Calculations on a (110) slab of CoNiAl₂ (P4/mmm, No. 123) (8.2 Å thick film) with PBE yield a magnetic moment of 0.05 μB/atom.